Simulation summary

Formula, Space group, Theory, Result
MgLaAgSiGe, C2221, DFT-PBEsol, DOS within ~0.4 eV of EF 0.424 states/eV per atom; modulus of rigidity (Hill average) 38.95 GPa; Young's modulus E in the Hill approximation 100.5 GPa; max. Γ phonon freq. (computed cell) 349.7 cm⁻¹; MgLaAgSi2–MgLaAgGe2 mixing energy (I-4m2 endmembers as reference) 2.392 meV per atom; ν_VRH 0.290
tetragonal Pd1 V1, P4/nmm, DFT (LDA), DOS within ~0.4 eV of EF 1.054 states/eV per atom